Simulation summary

crystal & space group & system & functional & remark & result \\
\hline
β-ZrF4(100) with one added ZrF4 unit & - & ligand transfer F* + B(CH3)3 → CH3* + BF(CH3)2, which hands CH3 to the added Zr atom (originally bonded to 6 F), 1.54 nm² cell & RPBE//r²SCAN+rVV10 & r2SCAN+rVV10 missed its lab check on barriers; a lower path may exist & forward activation barrier starting from the adsorbed reactant 0.76 eV; energy of the transition state relative to the isolated reactants 1.07 eV; reverse activation energy from the adsorbed products 0.14 eV; overall barrier including desorption (largest rise from any state to a later one) 1.07 eV \\
Ru (ruthenium) & P6$_3$/mmc, No. 194 & Pd_Ru at a basal <a>-type edge dislocation, 1/3⟨11-20⟩(0001) slip system, line direction ξ = ⟨1-100⟩, 1 defect per 9.3 Å of line length & PBEsol & - & distance between Pd and its closest neighboring atom at the core 2.58 Å; Loewdin partial charge of the palladium atom at the dislocation core 0.22 e; distance r from the core center, most stable site 2.2 Å; ΔV/V (Voronoi) of its most favorable site in the clean core 11.2 % \\
Ni(PF$_3$)$_4$ on Ni/Si-terminated NiSi(111) at an initial Ni adatom coverage of 7.8 × 10¹⁴ cm⁻² & - & lateral cell area: 1.54 nm² & RPBE//rev-vdW-DF2 & the same calculation in rev-vdW-DF2 missed its lab check on clean surfaces; an adsorbed state may be short-lived; it binds differently on the clean surface & change in adsorption energy relative to the clean surface (positive = weaker binding) 0.62 eV \\
ZrSi$_2$ (zirconium disilicide) & Cmcm, No. 63 & Ir solute, rich limits from the elemental reference phases or the onset of spontaneous vacancy formation, neglecting secondary compound phases & r2SCAN & this method missed its lab check & Zr-rich equilibrium activation enthalpy of diffusion via V_Si, with its most stable site as the zero of energy 1.94 eV; activation energy for Si-vacancy-mediated diffusion at equilibrium under Si-rich conditions, referenced to the most stable site 3.52 eV \\
[ScCl$_2$(OH)(H$_2$O)$_3$] in water & - & singlet state, distorted octahedral geometry & B3LYP-D4/C-PCM with no outer waters & - & r(O–H) for the most positive H 0.971 Å; zero-point energy 227.2 kJ/mol; number of atoms directly bonded to the scandium atom 6 \\
β-Si3N4 & P63/m & Si on N's site next to Ti on Si's site, charge +3, spin 1, on the N site with 3 Si at a mean 1.74 Å, about Cs symmetry, nucleus: Ti with 6 N at 2.47 to 2.61 Å and 3 Si at 2.71 to 2.80 Å, part of the defect and with the most spin & DD-PBE0 on HSE06 geometries & not checked against measurements & nuclear quadrupole coupling constant C$_Q$ of ⁴⁷Ti 20.7 MHz \\
gaseous La(SH)3 & - & name: tris(sulfanyl)lanthanum & G0W0@ωB97X-D3(BJ)//ωB97X-D3(BJ) & not checked against measurements & binding energy of occupied level 7 counted down from the HOMO, degenerate levels counted once 21.6 eV; binding energy of occupied level 8 counted down from the HOMO, degenerate levels counted once 26.6 eV; binding energy of occupied level 9 counted down from the HOMO, degenerate levels counted once 26.7 eV \\
SiO2 on Si(110) & - & Si dangling bond (backed by three Si, a centre of the Pb family) with added OH near the interface, 0.8 Å into the Si from interface 2 & r2SCAN & one site in one model; the site was built around H, so may be tight; a lower structure may be missing; not checked against measurements & OH binding energy (positive = bound) vs. the free radical, charge state 0 before and after 4.40 eV; binding energy (positive if bound) relative to a free OH radical, Fermi level at the VBM of Si 4.40 eV; binding energy (positive if bound) relative to a free OH radical, Fermi level at mid-gap of Si 4.40 eV; energy to remove the bound OH as a free radical, with E$_F$ at the CBM of Si 4.40 eV \\
diamond (carbon) & - & complex formed by substitutional oxygen and substitutional tin (O$_\text{C}$–Sn$_\text{C}$), charge +1, spin 1/2, about Cs symmetry, nucleus: C with 4 C at 1.51 to 1.56 Å, 1.51 Å from the atom with the most spin & DD-PBE0 on HSE06 geometries & - & carbon-13 contact hyperfine coupling -17.8 MHz; axial component b of the carbon-13 hyperfine tensor (A∥ = a + 2b) -0.79 MHz; Voronoi atomic spin population ρ -0.007 electrons \\
Mg impurity at the Σ9 (114)[1-10] symmetric tilt grain boundary in face-centered cubic Rh & - & areal solute density 1/1.23 nm⁻² & r2SCAN & only its sign was checked against measurements; the host has moments that may be an artifact; the fracture surfaces are metastable & Δ(2γ_int) per solute atom in the Rice-Wang model, solute at its most stable site on either fracture surface (negative = embrittling) -0.35 eV; change in work of separation per unit area (solute at its most stable site on either fracture surface) -0.05 J m-2 \\
H(ads) on Ir(111) predosed with N to 3.7 atoms per nm² & - & lateral cell area: 1.61 nm² & optB88-vdW//rev-vdW-DF2 & the same calculation in rev-vdW-DF2 missed its lab check on clean surfaces; the clean surface's cell may differ in width & change in adsorption energy relative to the clean surface (positive = weaker binding) 0.03 eV \\
the first transition state in the aqueous cleavage of the Si-Si bond of Si(OH)3-SiH2PH2 (a cluster model of phosphorus-doped silicon) by F⁻ & - & 3 further explicit waters, etchant at 1 mol/L, associative path; at this point: Si-F forms & ωB97M-V/SMD//B3LYP-D4 & - & WBI of the Si–Si bond to the leaving group 0.86; IAO charge on the central Si atom 1.55 e; leaving Si atom charge (IAO) 0.27 e; Wiberg bond index of the forming Si–F bond 0.21 \\
RhAl (rhodium aluminide) & Pm-3m, No. 221 & Zr solute, rich limits from the elemental reference phases or the onset of spontaneous vacancy formation, neglecting secondary compound phases & optB86b-vdW on r²SCAN geometries & the same calculation in r2SCAN missed its lab check; may not be converged with the cell's size; this route is in doubt & activation energy for Rh-vacancy-mediated diffusion at equilibrium under Rh-rich conditions, referenced to the most stable site 9.11 eV; Al-rich equilibrium activation enthalpy of diffusion via V_Rh, with its most stable site as the zero of energy 3.92 eV \\
dissociation of adsorbed SiH$_2$I$_2$ into adsorbed SiHI$_2$ and H on the Si/Ti-terminated Ti$_5$Si$_3$(0001) surface & - & - & harmonic transition-state theory on rev-vdW-DF2 & this method missed its lab check on barriers; the program warned about an electronic state; the barrier may be too low, as DFT didn't follow the whole path; it probably has a faster way to split & common logarithm of the rate constant of the back reaction in s⁻¹ per site, at 300 °C and unit coverages -1.6; log10 of the reaction probability per incident gas molecule at 300 °C 0.0 \\
shorted metal-ferroelectric-metal structure of Pca2_1 ZrO$_2$(001) with Mo(110) as top and bottom electrodes & - & 8 cation planes thick, bcc Mo strained to fit the film, abrupt single-domain model, polarization counted from cubic fluorite, with 1/2 O added for each outermost cation at its top interface, polarized toward the top interface, planes counted from the interface that the polarization points away from & r²SCAN+rVV10 & not checked against measurements & out-of-plane polar cation–anion displacement δ$_z$ in cation plane 8 0.28 Å \\
wurtzite gallium nitride & P6$_3$mc, No. 186 & complex formed by lithium at the gallium position and an interstitial hydrogen atom (Li$_\text{Ga}$–H$_\text{i}$), charge state 0, total spin 1/2, point group approx. Cs & r²SCAN on HSE06 geometries & - & net unpaired spin on all gallium atoms combined -0.03 electrons; net unpaired spin on all hydrogen atoms combined 0.00 electrons; net unpaired spin on all lithium atoms combined 0.03 electrons; net unpaired spin on all nitrogen atoms combined 1.00 electrons \\
Ge4SeS3 & P-1 & Zr on Ge's site, an ordered alloy, on the 2i site with 2 S + 1 Se neighbours at a mean 2.48 Å & DD-RSH-CAM & - & ZPL energy for electron capture by the +2 charge state 0.94 eV; Franck–Condon relaxation energy on electron trapping by the +2 charge state 0.22 eV; average phonon energy for electron capture in charge state +2 24 meV; lower bound on the HR factor for electron capture at charge +2 9.0; classical activation energy for non-radiative electron capture by a centre of charge +2 0.60 eV; emission peak energy for radiative electron capture in charge state +2 0.72 eV \\
Si$_3$N$_4$ on polar-face GaN & - & Si atom (bonded to 1 O at 1.64 Å and 3 N at 1.75 to 1.80 Å; bonded to the added O; 1.0 Å into the amorphous Si3N4 from the interface at the N face (000-1) of GaN) at a Si dangling bond (backed by three N) with added OH (charge 0; 1.4 Å into the amorphous Si3N4 from the interface at the N face (000-1) of GaN) in a stack & HSE06 ΔSCF & atoms' shifts narrowly missed their lab check; one small model of the interface; the frozen core made Si's shifts 12% too large in test molecules & Si 2p BE shift vs. the same atom without the defect 0.49 eV \\
Mo3Si & Pm-3n & Ti migration by the vacancy mechanism, on Mo's site, paired with a vacancy of Mo, rich limits set by the pure elements or spontaneous vacancies, ignoring other compounds & r2SCAN & this method missed its lab check; diffusion in real samples may be far faster & Mo-rich activation energy for diffusion via equilibrium vacancies 5.51 eV; Si-rich activation energy for diffusion via equilibrium vacancies 5.07 eV \\
HCl adsorbed on the Al/Ru-terminated RuAl(110) surface & - & - & rev-vdW-DF2 & this method missed its lab check & adsorption energy ΔE$_{ads}$ (exothermic negative) -0.41 eV \\
SiH$_2$(NH$_2$)-H cluster modelling H-rich nitride or polysilazane, with its Si-H bond oxidized by H$_2$O$_2$ in aqueous solution & - & 3 more waters included explicitly, 1 mol dm⁻³ etchant, oxidation proceeds stepwise & ωB97M-V/C-PCM//B3LYP-D4 & this method missed its lab check; the change with temperature is unreliable; probably overstates the barrier, as another protonated group would leave first; probably too high, as this functional overestimates saddles with a long O-O bond & log10 of the Eyring rate constant per bond (s⁻¹) at 80 °C and 1 M etchant -1.9 \\
the reaction SiH3Cl* → SiH2Cl* + H* on Si-terminated TaSi2(10-12) precovered with 15.7 F per nm² & - & 1.53 nm² cell & rev-vdW-DF2 & this method missed its lab check on clean surfaces' barriers; the layer has a lower arrangement that the search missed; the surface itself rearranges; counts from the reactant's rearranged layer; the top may be too high, as its layer is in a higher form than the reactant's; the search may have missed a lower arrangement of the layer; may include a further rebuilding of the surface; the saddle is mainly another motion than the bond's breaking & transition-state energy referenced to the vapor-phase reactant 0.81 eV \\
interstitial O near the interface of amorphous ZrO2 on amorphous Al2O3 & - & 5.1 Å into the amorphous Al2O3 from interface 2, bonded to 2 O at charge +2, bonded to 3 Al at charge -2 & HSE06 & one site in one model; shallow levels aren't counted; the defect moves or rebonds away from this site; its depth differs with its charge & q(E$_F$ = E$_{VBM}$), a-ZrO$_2$ 2 e; q at E$_F$ = E$_{CBM}$ of amorphous ZrO$_2$ -2 e \\
polar orthorhombic (Pca21) ZrO2 with La on 6.25% of the cation sites and Nb on 6.25% of the cation sites & - & (001) film at +2% biaxial strain, one quasi-random Zr28La2Nb2O64 cell, uniform polarization reversal with the polar and spacer layers swapping roles & r²SCAN+rVV10 & - & volume per cation at the transition state 35.77 Å3; calculated band gap E$_g$ (at the transition state) 3.8 eV \\